Task: estimate the RPBE on r²SCAN geometries result for Cr migration by the vacancy mechanism in PtAl2 (Fm-3m) (on Al's site, paired with a vacancy of Al, rich limits set by the pure elements or spontaneous vacancies, ignoring other compounds) (remark: the same calculation in r2SCAN missed its lab check; diffusion in real samples may be far faster).
Answer: diffusion activation energy at the equilibrium vacancy concentration under Pt-rich conditions 1.70 eV and diffusion activation energy at the equilibrium vacancy concentration under Al-rich conditions 3.02 eV

Q: What does r²SCAN+rVV10 give for Ir on Ge's site in Ge4SeS3 (P-1) (an ordered alloy, on the 2i site with 2 S + 1 Se neighbours at a mean 2.48 Å) (remark: the spin is unsure)?
A: The local magnetic moment on the Ir atom in charge state -2, within its PAW sphere is 0.21 μB.

Q: What does optB88-vdW//rev-vdW-DF2 give for the reaction Si2Cl6* → 2 SiCl3* on Co/Si-terminated CoSi(100) precovered with 20.5 Co per nm² (slab cell with a surface area of 1.17 nm²) (remark: the same calculation in rev-vdW-DF2 missed its lab check on clean surfaces' barriers; the path may rise further; only an estimate, as no saddle converged; further bonds break past the saddle)?
A: The transition-state energy relative to the gas-phase reactant is -1.01 eV.

Task: estimate the DFT (PBEsol) result for the band of the bend of OH bonded to Hf (one mode per cell) at the reacting site after the step O-H* + RuCp2 → O-Ru(C5H5)* + CpH on HfO₂(-111) (monoclinic, hydroxylated, terminal OH 2.3/nm², bridging OH 2.3/nm²) (1.3 nm² per periodic cell) (remark: not checked against measurements; the product may have lower forms; rough, from few k-points).
Answer: IR intensity per cell summed over both in-plane directions 48 km/mol

Task: estimate the rev-vdW-DF2 on r²SCAN+rVV10 geometries result for one H2 molecule in amorphous GeSe2 (remark: not checked against measurements; a learned potential made the glass).
Answer: energy of solution at the energetically preferred site (w.r.t. the free gas, negative means bound, median of 5 model cells) -0.13 eV

Q: What does r²SCAN+rVV10 give for a surface Ti atom (bonded to 5 N, and to C of the adsorbate; 0.1 Å above the adsorbate-free surface's top heavy atom; one of 2 alike) beside the adsorbed product of the step InMe2* → InMe* + Me* (earlier: InMe3 dissociates at its bond to Me) on clean (100) surface of TiN (coverage = 0.86/nm2) (remark: the program warned about the relaxation's electronic state; the product may have lower forms)?
A: The shortest Ti–N bond is 2.11 Å, the longest Ti-N bond distance is 2.28 Å and the interatomic distance of the Ti-C bond (substrate to adsorbate) is 2.16 Å.

Task: estimate the r²SCAN+rVV10 result for the band of the O-H stretch of weakly hydrogen-bonded OH bonded to Si (the higher in wavenumber of 2 such; 2 modes per cell) at the reacting site before the step O-H* + GaMe3 → O-GaMe2* + CH4 on (101) surface of α-cristobalite SiO₂ with 4.9 Q³ silanols/nm² (1.6 nm² per periodic cell) (remark: such values missed their lab check in r2SCAN+rVV10; rough for a hydrogen-bonded group).
Answer: Morse-estimated fundamental ν01 3582 1/cm

Task: estimate the HSE06 hybrid DFT result for the vacancy-lanthanum pair (V_{O}–La_{Zr}) in zircon-type ZrSiO₄ (charge +2, spin 1/2, about C1 symmetry, nucleus: O with 1 Si at 1.65 Å and 2 Zr at 2.19 to 2.29 Å, 2.29 Å from the atom with the most spin) (remark: the defect's images may have set the spin's place).
Answer: p-orbital spin population in the atom's PAW sphere 0.267 electrons

Task: estimate the RPBE//rev-vdW-DF2 result for Ti(CH₃)Cl₃* dissociation to Ti(CH₂)Cl₃* + H* over I-precovered (5.9 nm⁻²), Si-terminated C54-TiSi₂(111) (slab cell with a surface area of 1.36 nm²) (remark: the layer has a lower arrangement that the search missed; the surface itself rearranges).
Answer: transition-state energy relative to the gas-phase reactant 3.14 eV

Task: estimate the HSE06 on r²SCAN geometries result for an O atom (bonded to 3 Ga at 1.84 to 1.90 Å) in amorphous Ga-Zn oxide (Ga:Zn = 2:1) (defect-free, quenched sample 8) (remark: such values missed their lab check; a learned potential made the glass).
Answer: oxygen-17 quadrupolar coupling C_Q 4.50 MHz

Task: estimate the r²SCAN ΔSCF on HSE06 geometries result for an O atom (bonded to 3 Si at 1.72 to 1.84 Å; 4.8 Å from the defect's centre; 5.9 Å into the amorphous SiO2 from the other interface) at an O vacancy (charge +2; 4.6 Å into the amorphous SiO2 from the interface) in a stack of 4H-SiC(1-100)/SiO₂ interface structure (remark: atoms' shifts narrowly missed their lab check; one small model of the interface; atoms move off their sites; not converged with the cell's size).
Answer: change in the same atom's O 1s binding energy on introducing the defect 2.92 eV

Task: estimate the r²SCAN ΔSCF on r²SCAN+rVV10 geometries result for a C atom (bonded to 3 H and C; one of 4 alike) of intact adsorbed Hf(NEtMe)4 on bare Ir(111) (coverage 0.63 per nm²) (remark: not checked against measurements).
Answer: initial-state part of the C 1s shift (relative to C bonded to 3 H and C in gaseous Hf(NEtMe)4, after adding the adsorbate-free surface's work function) 1.63 eV